Simulation summary

neutral Al atom interacting with a neutral K atom in vacuum, lowest state found, impact parameter b = 0, vs. E_cm / scalar-relativistic Hartree-Fock (remark: not checked against measurements) / minimum interatomic separation R_min in a collision at 1 eV: 2.449 Å / minimum interatomic separation R_min in a collision at 3 eV: 2.060 Å / minimum interatomic separation R_min in a collision at 10 eV: 1.610 Å / minimum interatomic separation R_min in a collision at 30 eV: 1.274 Å / minimum interatomic separation R_min in a collision at 100 eV: 0.945 Å / minimum interatomic separation R_min in a collision at 300 eV: 0.645 Å
neutral La atom interacting with a neutral Bi atom in vacuum, lowest state found, impact parameter b = 0, vs. E_cm / scalar-relativistic ωB97M-V (remark: not checked against measurements) / minimum interatomic separation R_min in a collision at 300 eV: 1.066 Å / minimum interatomic separation R_min in a collision at 1000 eV: 0.796 Å / minimum interatomic separation R_min in a collision at 3000 eV: 0.584 Å
neutral N atom interacting with a neutral Ba atom in vacuum, lowest state found, impact parameter b = 0, vs. E_cm / scalar-relativistic ωB97M-V (remark: not checked against measurements) / minimum interatomic separation R_min in a collision at 1 eV: 1.541 Å / minimum interatomic separation R_min in a collision at 3 eV: 1.467 Å / minimum interatomic separation R_min in a collision at 10 eV: 1.323 Å / minimum interatomic separation R_min in a collision at 30 eV: 1.145 Å / minimum interatomic separation R_min in a collision at 100 eV: 0.915 Å / minimum interatomic separation R_min in a collision at 300 eV: 0.681 Å
neutral C atom interacting with a neutral Cd atom in vacuum, lowest state found, impact parameter b = 0, vs. E_cm / scalar-relativistic CCSD(T) (remark: not checked against measurements) / minimum interatomic separation R_min in a collision at 1 eV: 1.699 Å / minimum interatomic separation R_min in a collision at 3 eV: 1.558 Å / minimum interatomic separation R_min in a collision at 10 eV: 1.338 Å / minimum interatomic separation R_min in a collision at 30 eV: 1.094 Å / minimum interatomic separation R_min in a collision at 100 eV: 0.831 Å / minimum interatomic separation R_min in a collision at 300 eV: 0.625 Å
neutral Ca atom interacting with a neutral Ru atom in vacuum, lowest state found, impact parameter b = 0, vs. E_cm / scalar-relativistic r2SCAN (remark: not checked against measurements) / minimum interatomic separation R_min in a collision at 1 eV: 1.689 Å / minimum interatomic separation R_min in a collision at 3 eV: 1.598 Å / minimum interatomic separation R_min in a collision at 10 eV: 1.443 Å / minimum interatomic separation R_min in a collision at 30 eV: 1.255 Å / minimum interatomic separation R_min in a collision at 100 eV: 1.014 Å / minimum interatomic separation R_min in a collision at 300 eV: 0.802 Å
neutral Na atom interacting with a neutral Ar atom in vacuum, lowest state found, impact parameter b = 0, vs. E_cm / scalar-relativistic ωB97M-V (remark: not checked against measurements) / minimum interatomic separation R_min in a collision at 1 eV: 2.144 Å / minimum interatomic separation R_min in a collision at 3 eV: 1.832 Å / minimum interatomic separation R_min in a collision at 10 eV: 1.511 Å / minimum interatomic separation R_min in a collision at 30 eV: 1.204 Å / minimum interatomic separation R_min in a collision at 100 eV: 0.842 Å / minimum interatomic separation R_min in a collision at 300 eV: 0.604 Å
neutral H atom interacting with a neutral Hg atom in vacuum, lowest state found, impact parameter b = 0, vs. E_cm / scalar-relativistic PBE0 (remark: not checked against measurements) / minimum interatomic separation R_min in a collision at 1 eV: 1.328 Å / minimum interatomic separation R_min in a collision at 3 eV: 1.193 Å / minimum interatomic separation R_min in a collision at 10 eV: 0.990 Å / minimum interatomic separation R_min in a collision at 30 eV: 0.778 Å / minimum interatomic separation R_min in a collision at 100 eV: 0.556 Å / minimum interatomic separation R_min in a collision at 300 eV: 0.3813 Å
neutral H atom interacting with a neutral Zn atom in vacuum, lowest state found, impact parameter b = 0, vs. E_cm / scalar-relativistic Hartree-Fock (remark: not checked against measurements) / minimum interatomic separation R_min in a collision at 1 eV: 1.188 Å / minimum interatomic separation R_min in a collision at 3 eV: 1.062 Å / minimum interatomic separation R_min in a collision at 10 eV: 0.858 Å / minimum interatomic separation R_min in a collision at 30 eV: 0.638 Å / minimum interatomic separation R_min in a collision at 100 eV: 0.4272 Å / minimum interatomic separation R_min in a collision at 300 eV: 0.2838 Å
an isolated pair of neutral O and Ne atoms, lowest electronic state found, head-on collision, by centre-of-mass energy / scalar-relativistic LDA (remark: not checked against measurements) / minimum interatomic separation R_min in a collision at 1 eV: 1.667 Å / minimum interatomic separation R_min in a collision at 3 eV: 1.351 Å / minimum interatomic separation R_min in a collision at 10 eV: 1.043 Å / minimum interatomic separation R_min in a collision at 30 eV: 0.830 Å / minimum interatomic separation R_min in a collision at 100 eV: 0.623 Å / minimum interatomic separation R_min in a collision at 300 eV: 0.4496 Å
neutral H atom interacting with a neutral C atom in vacuum, lowest state found, impact parameter b = 0, vs. E_cm / scalar-relativistic r2SCAN (remark: not checked against measurements) / minimum interatomic separation R_min in a collision at 1 eV: 0.743 Å / minimum interatomic separation R_min in a collision at 3 eV: 0.695 Å / minimum interatomic separation R_min in a collision at 10 eV: 0.592 Å / minimum interatomic separation R_min in a collision at 30 eV: 0.4551 Å / minimum interatomic separation R_min in a collision at 100 eV: 0.2845 Å / minimum interatomic separation R_min in a collision at 300 eV: 0.1494 Å
neutral K atom interacting with a neutral Rh atom in vacuum, lowest state found, impact parameter b = 0, vs. E_cm / scalar-relativistic Hartree-Fock (remark: not checked against measurements) / minimum interatomic separation R_min in a collision at 3000 eV: 0.3932 Å
an isolated pair of neutral Cd and Os atoms, lowest electronic state found, head-on collision, by centre-of-mass energy / scalar-relativistic PBE0 (remark: not checked against measurements) / minimum interatomic separation R_min in a collision at 300 eV: 0.980 Å / minimum interatomic separation R_min in a collision at 1000 eV: 0.741 Å / minimum interatomic separation R_min in a collision at 3000 eV: 0.545 Å
neutral Si atom interacting with a neutral I atom in vacuum, lowest state found, impact parameter b = 0, vs. E_cm / scalar-relativistic CCSD(T) (remark: not checked against measurements) / minimum interatomic separation R_min in a collision at 1 eV: 1.878 Å / minimum interatomic separation R_min in a collision at 3 eV: 1.799 Å / minimum interatomic separation R_min in a collision at 10 eV: 1.629 Å / minimum interatomic separation R_min in a collision at 30 eV: 1.396 Å / minimum interatomic separation R_min in a collision at 100 eV: 1.078 Å / minimum interatomic separation R_min in a collision at 300 eV: 0.809 Å
neutral K atom interacting with a neutral Tc atom in vacuum, lowest state found, impact parameter b = 0, vs. E_cm / scalar-relativistic CCSD(T) (remark: not checked against measurements) / minimum interatomic separation R_min in a collision at 3 eV: 1.941 Å / minimum interatomic separation R_min in a collision at 10 eV: 1.605 Å / minimum interatomic separation R_min in a collision at 30 eV: 1.338 Å / minimum interatomic separation R_min in a collision at 100 eV: 1.042 Å / minimum interatomic separation R_min in a collision at 300 eV: 0.807 Å / minimum interatomic separation R_min in a collision at 1000 eV: 0.568 Å
neutral I atom interacting with a neutral Pt atom in vacuum, lowest state found, impact parameter b = 0, vs. E_cm / scalar-relativistic CCSD(T) (remark: not checked against measurements) / minimum interatomic separation R_min in a collision at 300 eV: 1.028 Å / minimum interatomic separation R_min in a collision at 1000 eV: 0.770 Å
neutral Be atom interacting with a neutral Sn atom in vacuum, lowest state found, impact parameter b = 0, vs. E_cm / scalar-relativistic MP2 (remark: not checked against measurements) / minimum interatomic separation R_min in a collision at 1000 eV: 0.3685 Å / minimum interatomic separation R_min in a collision at 3000 eV: 0.230 Å
neutral N atom interacting with a neutral Pd atom in vacuum, lowest state found, impact parameter b = 0, vs. E_cm / scalar-relativistic Hartree-Fock (remark: not checked against measurements) / minimum interatomic separation R_min in a collision at 3000 eV: 0.2793 Å
an isolated pair of neutral Cu and Pt atoms, lowest electronic state found, head-on collision, by centre-of-mass energy / scalar-relativistic Hartree-Fock (remark: not checked against measurements) / minimum interatomic separation R_min in a collision at 300 eV: 0.877 Å / minimum interatomic separation R_min in a collision at 1000 eV: 0.658 Å / minimum interatomic separation R_min in a collision at 3000 eV: 0.4849 Å
an isolated pair of neutral Be and Ne atoms, lowest electronic state found, head-on collision, by centre-of-mass energy / scalar-relativistic PBE0 (remark: not checked against measurements) / minimum interatomic separation R_min in a collision at 1 eV: 1.735 Å / minimum interatomic separation R_min in a collision at 3 eV: 1.265 Å / minimum interatomic separation R_min in a collision at 10 eV: 0.982 Å / minimum interatomic separation R_min in a collision at 30 eV: 0.776 Å / minimum interatomic separation R_min in a collision at 100 eV: 0.565 Å / minimum interatomic separation R_min in a collision at 300 eV: 0.363 Å
neutral Zr atom interacting with a neutral Te atom in vacuum, lowest state found, impact parameter b = 0, vs. E_cm / scalar-relativistic Hartree-Fock (remark: not checked against measurements) / minimum interatomic separation R_min in a collision at 1000 eV: 0.706 Å / minimum interatomic separation R_min in a collision at 3000 eV: 0.500 Å
an isolated pair of neutral V and Re atoms, lowest electronic state found, head-on collision, by centre-of-mass energy / scalar-relativistic PBE0 (remark: not checked against measurements; lacks spin-orbit coupling, which matters here) / minimum interatomic separation R_min in a collision at 1 eV: 1.562 Å / minimum interatomic separation R_min in a collision at 3 eV: 1.506 Å / minimum interatomic separation R_min in a collision at 10 eV: 1.393 Å / minimum interatomic separation R_min in a collision at 30 eV: 1.242 Å / minimum interatomic separation R_min in a collision at 100 eV: 1.037 Å
neutral Si atom interacting with a neutral Y atom in vacuum, lowest state found, impact parameter b = 0, vs. E_cm / scalar-relativistic Hartree-Fock (remark: not checked against measurements) / minimum interatomic separation R_min in a collision at 1000 eV: 0.517 Å / minimum interatomic separation R_min in a collision at 3000 eV: 0.3408 Å
neutral Ge atom interacting with a neutral I atom in vacuum, lowest state found, impact parameter b = 0, vs. E_cm / scalar-relativistic PBE0 (remark: not checked against measurements) / minimum interatomic separation R_min in a collision at 1000 eV: 0.660 Å / minimum interatomic separation R_min in a collision at 3000 eV: 0.4677 Å
an isolated pair of neutral Ne and Co atoms, lowest electronic state found, head-on collision, by centre-of-mass energy / scalar-relativistic LDA (remark: not checked against measurements) / minimum interatomic separation R_min in a collision at 1000 eV: 0.4052 Å / minimum interatomic separation R_min in a collision at 3000 eV: 0.261 Å